Q: What does r2SCAN+D3(BJ)-ATM give for Zn substituting for Al (Zn_Al) (next to 6 Cu) in Al₅Cu₇Ti (C2, #5) (1 of 10 replaced)?
A: The substitutional energy is 0.5 eV.

Task: estimate the PBEsol result for Zn substituting for Ga (Zn_Ga) (13-fold site) in Ga₄Co₂RuY (R-3m, #166) (1 of 16 replaced).
Answer: substitutional energy 0.7 eV

Task: estimate the SCAN+rVV10 result for Li substituting for Zn (Li_Zn) in ZnAu₇ (Fm-3m, #225) (1 of 4 replaced) (remark: doubtful: it includes the strain energy of another functional's geometry).
Answer: substitutional energy -1.0 eV

Task: estimate the PBEsol result for Sc substituting for Hf (Sc_Hf) in Hf₂Ge (I4/mcm, #140) (1 of 16 replaced).
Answer: substitutional energy 0.2 eV

Q: What does PET-MAD-S 1.6+D3(BJ) (machine-learned potential) give for Sb substituting for S (Sb_S) (site 4 of 5) in MoW₃S₅Te₃ (P1, #1) (1 of 10 replaced)?
A: The substitutional energy is 1.8 eV.

Task: estimate the HSE06+D3(BJ) result for Bi substituting for Se (Bi_Se) (site 2 of 5) in Pt₅SSe₅Te₄ (P3m1, #156) (1 of 15 replaced).
Answer: substitutional energy 0.0 eV

Q: What does MACE-MPA-0 (machine-learned potential) give for Ag substituting for Pd (Ag_Pd) (site 1 of 2) in Au₃Pd₄Y (Pmma, #51) (1 of 16 replaced)?
A: The substitutional energy is 0.4 eV.

Q: What does OFR2 give for In substituting for Si in Ge5Si (P31m) (1 in 6) (remark: doubtful: it includes the strain energy of another functional's geometry)?
A: The substitutional energy is 0.5 eV.

Q: What does r2SCAN give for Zn substituting for Mg (next to 7 Ag, 4 Mg and 3 Pd) in Mg4Pd2Ag3 (P-3m1) (1 in 16)?
A: The substitutional energy is 0.3 eV.

Task: estimate the HSE06 result for Ga substituting for Sn (Ga_Sn) in a sheet of SnZrS₄ (1 of 6 replaced).
Answer: substitutional energy 1.0 eV

Task: estimate the r2SCAN+rVV10 result for Rh substituting for Pt (Rh_Pt) (next to 12 Pt) in CuPt₇ (Fm-3m, #225) (1 of 28 replaced).
Answer: substitutional energy -0.1 eV

Q: What does optB86b-vdW give for Cd substituting for Mg (Cd_Mg) in Rh₃MgB (C2, #5) (1 of 6 replaced) (remark: doubtful: it includes the strain energy of another functional's geometry)?
A: The substitutional energy is 1.0 eV.

Q: What does optB88-vdW give for Tl substituting for In in La3In4Ge (I4/mcm) (1 in 16) (remark: doubtful: it includes the strain energy of another functional's geometry)?
A: The substitutional energy is 0.2 eV.

Task: estimate the PBEsol result for Mn substituting for Ir (next to 12 Ir) in RuIr7 (Fm-3m) (1 in 28).
Answer: substitutional energy -0.5 eV

Task: estimate the r2SCAN result for Zr substituting for Nb (site 3 of 3) in Nb3WV2C6 (Pm) (1 in 6).
Answer: substitutional energy -0.7 eV

Task: estimate the AM05 result for Br substituting for Te in Hf6NiTe2 (P31m) (1 in 6) (remark: doubtful: it includes the strain energy of another functional's geometry).
Answer: substitutional energy 1.8 eV